isolated slab with 8 metal-atom layers built from bulk P21/c Hf₀.₅Zr₀.₅O₂ in the (110) orientation, alternating Hf and Zr planes, 3 O replaced by NH per 38 Å² cell on each surface | PBEsol on r2SCAN+rVV10 geometries (remark: not checked against measurements) | surface energy σ (mean of both faces, relative to the crystal and free NH3 and H2O at 0 K): 2.73 J/m² | energy with respect to the bulk monoclinic (P21/c) phase and isolated NH₃ and H₂O molecules at 0 K: 812.3 meV per cation | polymorph energy of the bulk from which the slab was cut, measured from the monoclinic (P21/c) bulk: 0.1 meV per cation | reaction energy relative to the bare film per O replaced by NH, with NH₃ consumed and H₂O released (negative if favorable): 1.013 eV
free-standing (001) slab of antipolar orthorhombic (Pbca) HfO₂ with 6 cation layers, Miller indices referred to a 10.0 × 5.2 × 5.0 Å cell, under -3% biaxial strain, clean surfaces | LDA on r2SCAN+rVV10 geometries (remark: not checked against measurements) | surface energy σ (mean of both faces, relative to the equally strained crystal): 2.13 J/m² | excess energy over the strain-free bulk monoclinic polymorph (P21/c): 623.9 meV per cation | energy of the equally strained parent crystal relative to the unstrained bulk monoclinic (P21/c) phase: 81.6 meV per cation | magnitude of the vacuum potential step across the slab: 0.00 eV
metallic rhodium (Fm3̄m, cubic), (111) surface, reconstruction not included | LDA on rescaled PBEsol geometries (remark: not checked against measurements) | surface energy σ: 2.62 J/m²
free-standing (201) slab of antipolar orthorhombic (Pbca) ZrO₂ with 5 cation layers, pristine surface, indexed using lattice parameters 10.1, 5.3 and 5.1 Å | LDA on r2SCAN+rVV10 geometries (remark: not checked against measurements; it may have no barrier to the lower form; only metastable) | surface energy σ (mean of both faces): 1.69 J/m² | E − E(bulk monoclinic P21/c): 820.0 meV per cation | magnitude of the vacuum potential step across the slab: 0.24 eV